Computed values

compound & case & theory & remark & result \\
\hline
monoclinic hafnium oxide & Cu substitutional on Hf, charge -2, spin 1/2, about C1 symmetry, nucleus: Cu with 4 O at 1.91 to 2.11 Å, part of the defect and with the most spin & DD-PBE0 on HSE06 geometries & - & spin-up minus spin-down electron count in the atom's Voronoi cell 0.734 electrons \\
low-density amorphous InGaZnO4 (5.53 g/cm³) & interstitial H (charge 0; as H on metal; nearest metals Zn at 1.7 Å, Zn at 1.7 Å, Ga at 3.0 Å, Zn at 3.3 Å and In at 3.4 Å) & DFT-r2SCAN & not checked against measurements; a learned potential made the glass; the structure isn't a minimum in HSE06; this form is never the stable one in HSE06 & standard deviation of the complete electron paramagnetic resonance line shape from hyperfine coupling to indium, gallium and hydrogen nuclei 11.5 mT; root-mean-square width of the entire electron spin resonance spectrum arising from indium, gallium and hydrogen hyperfine interactions (neglecting the nucleus that broadens it most) 4.4 mT; fractional spin participation ratio in a supercell of approximately 170 atoms 0.058 \\
neutral Br atom interacting with a neutral Lu atom in vacuum & lowest electronic state found, head-on collision, by centre-of-mass energy & scalar-relativistic MP2 & not checked against measurements; less sure, as one determinant describes the pair poorly & minimum approach distance at an energy of 100 eV 1.158 Å \\
reaction Ru(acac)2(CO)2* → Ru(CH3C(O)CHC(CH2)O)(acac)(CO)2* + H* on Ru(0001) precovered with 15.7 Si per nm² & 1.59 nm² cell, acac: acetylacetonate & harmonic transition-state theory on optB88-vdW//rev-vdW-DF2 & the same calculation in rev-vdW-DF2 missed its lab check on clean surfaces' barriers; the search may have missed a lower arrangement of the layer; the barrier may be too low, as DFT didn't follow the whole path & log10 of the forward rate constant in s⁻¹ at 200 °C 6.2; log10 of the forward rate constant in s⁻¹ at 300 °C 7.2; log10 of the forward rate constant in s⁻¹ at 400 °C 7.8; base-10 logarithm of the reactive sticking coefficient at 300 °C -2.4 \\
clean β-Si3N4(0001) surface & surface Si atom (bonded to 3 N, and to O of the adsorbate; 0.2 Å below the adsorbate-free surface's top heavy atom) beside reacted acetic acid (split into C2H3O (on N and Si) and OH (on Si)), coverage 0.67 per nm² & HSE06 ΔSCF on r²SCAN+rVV10 geometries & its lab check passed, but had no case like this; the surface is metastable, as it has a lower form; other products may be lower & Si 2p3/2 XPS peak position on a binding-energy scale zeroed at the adsorbate-free surface's vacuum level and calibrated with one measured line 107.93 eV; Si 2p3/2 relative binding energy (substrate line set to zero) 1.12 eV \\
amorphous SiO2 with 4.1 OH per nm² & reaction O-H* + MoO2Cl2 → O-MoO2Cl* + HCl at a full inhibitor layer of 2,2,6,6-tetramethyl-3,5-heptanedione (enol) (bound by Hthd + OH* → C11H19O2* + H2O; 1.4 per nm²), 1.45 nm² cell, gas at 10 Pa & transition-state theory on HSE06-D3(BJ)//r²SCAN+rVV10 & not checked against measurements; one patch of a glass that a learned potential made; the reference layer relaxed to a lower form; the slab has a lower form; with estimated vibrations & log10(r_net / s⁻¹) per site at 250 °C, competing reactions neglected -1.8; log10(r_net / s⁻¹) per site at 400 °C, competing reactions neglected -1.5; log10(r_net / s⁻¹) per site at 550 °C, competing reactions neglected -1.3 \\
α-molybdenum disilicide & (100) top surface, current along [010], single crystal with fully diffuse surfaces & r²SCAN + a Boltzmann size-effect model & not checked against measurements; its bulk resistivity comes from a calculation that missed its lab check & 295 K resistivity of a square nanowire, 5 nm × 5 nm cross-section 105 micro-ohm cm; 295 K resistivity of a square nanowire, 10 nm × 10 nm cross-section 64.3 micro-ohm cm; 295 K resistivity of a square nanowire, 20 nm × 20 nm cross-section 42.1 micro-ohm cm \\
amorphous Al2O3 with 7.2 OH per nm² & imidazole adsorbed, 1.11 nm² cell, gas at 10 Pa & transition-state theory on optB88-vdW//r²SCAN+rVV10 & not checked against measurements; one patch of a glass that a learned potential made; the slab has a lower form & log10 of the fractional coverage of physisorbed or chemisorbed intact molecules in equilibrium with the gas at 250 °C, not counting reactions 0.0 \\
amorphous In-Ga-Zn-O (In:Ga:Zn = 2:2:1) & Ga atom (bonded to 5 O; 3.99 Å from the defect) at interstitial H (charge -1; as H on metal; nearest metals Zn at 1.6 Å, In at 2.0 Å, In at 3.3 Å, Ga at 3.4 Å and In at 3.6 Å) & HSE06 on r²SCAN geometries & such values missed their lab check; a learned potential made the glass; usually not the lowest form at this charge; includes a lasting rearrangement of the glass & nuclear quadrupole coupling constant C_Q of ⁷¹Ga -15.0 MHz \\
Σ7 (321)[-111] symmetric tilt grain boundary in diamond-cubic C & - & DFT-r2SCAN & not checked against measurements & EGB 4.156 J/m2; grain boundary expansion (excess volume per unit area) 0.10 Å \\
gaseous IrOBr⁺ & doublet, cation of: bromooxoiridium & ωB97X-D3(BJ) & - & Hirshfeld charge on Ir 0.73 e; Hirshfeld charge on O 0.01 e; Hirshfeld charge on Br 0.26 e; Hirshfeld spin on Ir 0.78; Hirshfeld spin on O 0.34; Hirshfeld spin on Br -0.12 \\
gaseous SiH4 & name: silane & B2GP-PLYP-D3(BJ)//ωB97X-D3(BJ) & not checked against measurements & IP_ad (cation rearranges during geometry optimization) 10.85 eV \\
4H-silicon carbide & interstitial Li, 4H polytype, charge +1, no free-carrier scattering, 1e20 defects/cm³, averaged over directions & HSE06 (partly with r²SCAN force constants) + T-matrix and Boltzmann transport & the same calculation in r2SCAN missed its lab check on dopants that give free carriers; the defect's scattering is probably a little low & phonon thermal conductivity at 300 K including only the defect's force-constant perturbation and not its mass 388 W/mK \\